Simulation summary

Q: What does r²SCAN give for P1 Pt5 Zr1 (space group No. 123)?
A: The calculated energy band gap is 0.0 eV.

Q: What does r²SCAN give for Ba1 Co1 In4 (space group No. 51)?
A: The nearest-neighbour Co–In distance is 2.54 Å and the nearest-neighbour Ba–Co distance is 3.50 Å.

Task: estimate the r²SCAN result for Cu1 Sc3 Si3 (space group No. 12) (remark: metallic, and in good metals electrons carry most of the heat).
Answer: B/G ratio 1.46, longitudinal sound velocity 7.38 km/s, transverse sound velocity 4.41 km/s, average speed of sound 4.88 km/s, Debye temperature 566 K and κ_L,min 1.4 W m-1 K-1

Task: estimate the r2SCAN+U+rVV10 result for Br6 In1 Rb1 V1 (space group No. 163).
Answer: m* of holes parallel to the (001) plane 13 mₑ

Q: What does r2SCAN+rVV10 give for Ge1 I6 Mg2 (space group No. 162)?
A: The splitting of the top two valence bands is 0.79 eV.

Q: What does r2SCAN+rVV10 give for BaSc2Bi2S (space group P4/mmm)?
A: The CIELAB lightness is 72, the a* coordinate in CIELAB color space is -4, the b* value is -3 and the CIE 1976 a,b chroma is 5.

Q: What does HSE06 give for K4Mg3F10 (space group I4/mmm)?
A: The calculated energy band gap is 9.1 eV.

Task: estimate the r2SCAN + SOC result for Ag1 Cl3 H1 Rb1 (space group No. 12).
Answer: spin splitting of the valence band 0.00 meV, VB spin-splitting coefficient α 0.00 eV Å, CB spin splitting 0.00 meV and conduction band spin splitting parameter α_c 0.00 eV Å

Task: estimate the r2SCAN+rVV10 result for β-mercury sulfide.
Answer: 5d-projected local density of states at the Fermi level per eV per mercury atom 0.001 and 3p-projected local density of states at the Fermi level per eV per sulfur atom 0.006

Q: What does r²SCAN give for Ca2CuAu3Ga4 (space group P-4m2)?
A: The DOS at E_F with SOC is 0.40 per eV per atom.

Q: What does r²SCAN give for B1 Pt6 Zn2 (space group No. 225)?
A: The optical absorption per unit volume of a small spherical particle in water between 400 and 700 nm is 14 μm²/μm³ and the optical absorption per unit volume of a small spherical particle in water between 700 and 1350 nm is 2.5 μm²/μm³.

Q: What does r²SCAN give for PdCu2Ag (space group P4/mmm)?
A: The CIELAB lightness is 82, the a* coordinate in CIELAB color space is 1, the b* value is 5 and the CIE 1976 a,b chroma is 5.